Calculated properties

Compound; System; Theory; Remark; Result
amorphous mixed oxide of indium, gallium and zinc in the atomic proportions 1:2:1; "Ga atom (neighbours O at 1.75, 1.79 and 1.83 Å; nearest metal Zn at 2.59 Å; 2.38 Å from the defect) at an O vacancy (charge +2; the missing O was bonded to 2 In and 1 Ga; nearest metals Ga at 2.4 Å, In at 2.4 Å, In at 2.4 Å, Zn at 3.0 Å and In at 3.6 Å)"; r2SCAN meta-GGA; "such values missed their lab check; a learned potential made the glass"; "NQCC C_Q for Ga-71 55.1 MHz; EFG tensor asymmetry 0.59"
amorphous ternary oxide containing gallium and zinc in a mole ratio of 2 to 1; "Ga atom (with a share of the trapped electrons; neighbours O at 1.91, 1.94, 1.96 and 2.05 Å; nearest metal Zn at 2.59 Å; 1.55 Å from the defect) at an O vacancy (charge 0; the missing O was bonded to 2 Ga and 1 Zn; nearest metals Zn at 1.5 Å, Ga at 1.6 Å, Ga at 1.8 Å, Ga at 3.1 Å and Ga at 3.3 Å)"; LAK on r²SCAN geometries; "such values missed their lab check; a learned potential made the glass; the sign means little, as η is near 1"; "NQCC C_Q for Ga-71 -11.5 MHz; EFG tensor asymmetry 0.84"
amorphous ternary oxide containing indium and gallium in a mole ratio of 1 to 5; Ga atom (bonded to 5 O at 1.86 to 1.98 Å) (the higher in coupling of 2 such), defect-free, quenched sample 7; LAK on r²SCAN geometries; "such values missed their lab check; a learned potential made the glass"; NQCC C_Q for Ga-71 -13.7 MHz
amorphous ternary oxide containing gallium and zinc in a mole ratio of 1 to 5; "Ga atom (bonded to 5 O; to 4 O without the defect; 3.82 Å from the defect) at an O vacancy (charge +2; the missing O was bonded to 1 Ga and 3 Zn; nearest metals Ga at 2.0 Å, Zn at 2.1 Å, Zn at 2.6 Å, Zn at 2.7 Å and Ga at 3.2 Å)"; HSE06 on r²SCAN geometries; "such values missed their lab check; a learned potential made the glass"; NQCC C_Q for Ga-71 8.8 MHz
amorphous ternary oxide containing gallium and zinc in a mole ratio of 5 to 1; Ga atom (bonded to 4 O at 1.83 to 1.90 Å), defect-free, quenched sample 5; LAK on r²SCAN geometries; "such values missed their lab check; a learned potential made the glass; the sign means little, as η is near 1"; NQCC C_Q for Ga-71 18.3 MHz
amorphous In-Ga oxide (In:Ga = 1:2); "Ga atom (bonded to 4 O; 3.91 Å from the defect) at an O vacancy (charge +2; the missing O was bonded to 1 In and 2 Ga; nearest metals In at 2.1 Å, Ga at 2.2 Å, Ga at 2.4 Å, Ga at 3.0 Å and Ga at 3.7 Å)"; HSE06 on r²SCAN geometries; "such values missed their lab check; a learned potential made the glass; includes a lasting rearrangement of the glass"; NQCC C_Q for Ga-71 19.8 MHz
amorphous mixed oxide of indium, gallium and zinc in the atomic proportions 1:1:2; "Ga atom (bonded to 4 O; 3.87 Å from the defect) at interstitial H (charge -1; as a hydroxyl; nearest metals Ga at 2.3 Å, Zn at 2.4 Å, In at 3.0 Å, Ga at 3.1 Å and In at 3.1 Å)"; r2SCAN meta-GGA; "such values missed their lab check; a learned potential made the glass; it may ionize in a larger cell; metals trap two of the electrons, and in HSE06 such forms are almost never as stable as charge +1"; "NQCC C_Q for Ga-71 8.9 MHz; EFG tensor asymmetry 0.71"
amorphous mixed oxide of indium, gallium and zinc in the atomic proportions 2:3:1; Ga atom (bonded to 5 O at 1.83 to 2.00 Å), defect-free, quenched sample 6; LAK on r²SCAN geometries; "such values missed their lab check; a learned potential made the glass"; NQCC C_Q for Ga-71 -10.8 MHz